At the r²SCAN on HSE06 geometries level, an Al substitutional on Hf in monoclinic hafnium dioxide (P21/c, monoclinic) (charge +1, spin 1, about C1 symmetry, nucleus: O with 1 Al at 2.10 Å and 2 Hf at 2.25 to 2.36 Å, with the most spin) (remark: a lower, rearranged state exists) shows a ¹⁷O C_Q of -12.0 MHz and a net unpaired spin inside the atomic Voronoi polyhedron of 0.814 electrons.